Calculated properties

FeCaBaF$_7$ in P2$_1$/c / r2SCAN+U / electron DOS mass m$_{de}$ 33 m_0 / effective conduction band density of states (300 K) 4.8e+21 cm⁻³ / E(next same-spin CB) − E(lowest CB) 0.00 eV / hole DOS effective mass 26 m_0 / effective density of states for holes at T = 300 K 3.3e+21 cm⁻³ / energy separation to the next valence band of the same spin 0.00 eV
V6SnP in Pm-3 / r2SCAN / density of states at the Fermi level with spin-orbit coupling 0.84 per eV per atom
Cr$_2$LaC$_2$ in Fddd / r2SCAN / unscreened plasma frequency 2.02 eV / rms electron group velocity at E$_F$ 2.25 ×10⁵ m/s / ρ$_0$ × λ 28.9 ×10⁻¹⁶ Ω m² / minimum plasma energy ħω_p 1.77 eV / ω$_p$,max 2.34 eV / resistivity scaling figure of merit ρλ for the best axis 20.3 ×10⁻¹⁶ Ω m²
YMn2CP in Cmcm / r2SCAN / Y 4d partial density of states at the Fermi level per eV per Y atom 0.15 / Mn 3d partial density of states at the Fermi level per eV per Mn atom 0.33 / C 2p partial density of states at the Fermi level per eV per C atom 0.031 / P 3p partial density of states at the Fermi level per eV per P atom 0.025
CuOHF in P2$_1$/c / r2SCAN+U+rVV10 / formation energy relative to the convex hull 0.0 meV per atom / mass density 4.30 g/cm^3
MnLaFrTe$_3$ in Cmcm / r2SCAN+rVV10 / ΔE$_f$ -1.4 eV/atom
Ni6Cu2N in Fm-3m / r2SCAN / reflectivity at 450 nm 54 % / reflectivity at 550 nm 50 % / reflectivity at 633 nm 55 % / reflectivity at 650 nm 56 %
Ga$_2$MoHf in Pnma / r2SCAN / DOS at the Fermi level 0.39 per eV per atom
InCo$_6$As$_4$ in P$\bar{6}$m2 / r2SCAN / shortest Co–As distance 2.32 Å / shortest In–As distance 2.86 Å
MnCuCs$_2$Cl$_6$ in P4/nmm / r2SCAN+U+rVV10 / copper site moment -0.49 Bohr magnetons / manganese site moment 4.30 Bohr magnetons
C$_{18}$H$_{20}$N$_2$NiO$_4$ in P$\bar{1}$ / r2SCAN+rVV10 / K/G 2.57 / longitudinal sound velocity 3.60 km s⁻¹ / shear wave velocity 1.82 km s⁻¹ / mean sound speed 2.04 km s⁻¹ / T$_{Debye}$ 299 K / minimal lattice thermal conductivity (k$_{min}$) 0.97 W m-1 K-1
PaInCoS$_3$ in Cmcm / r2SCAN / atomic volume 23 Å^3/atom